First-principles data

When the (001) face of LaFeAl4 [No. 51] (6.9 Å slab) is calculated with HSE06 (remark: doubtful: it includes the strain energy of another functional's geometry), the γ_surf is 0.7 J/m².

We ran PET-OMat-S (machine-learned potential) on the (110) surface of SrAuBi [F-43m] (7.5 Å film) and found that its γ_surf is 0.5 J/m².

We ran LDA on the (100) face of Ca2Cu2Ga [No. 71] (4.2 Å slab) and found that its γ_surf is 1.2 J/m².

When the (100) face of Zr6B2CS3 [No. 12] (15.0 Å slab) is calculated with r2SCAN+SOC (remark: doubtful: it includes the strain energy of another functional's geometry), the γ_surf is 1.3 J/m².

When the (100) face of CaCoSi [No. 129] (5.8 Å slab) is calculated with PET-OMat-S (machine-learned potential), the γ_surf is 1.1 J/m².

When the (010) face of Sc3TaNb2C6 [No. 12] (14.3 Å slab) is calculated with vdW-DF2 (remark: doubtful: it includes the strain energy of another functional's geometry), the γ_surf is 2.7 J/m².

When the (111) face of tantalum dihydride (TaH2) [No. 225] (10.4 Å slab) is calculated with r2SCAN+SOC, the γ_surf is 1.1 J/m².

When the (110) face of Mg3ZrAu2 [No. 26] (8.1 Å slab) is calculated with PBEsol, the γ_surf is 1.3 J/m².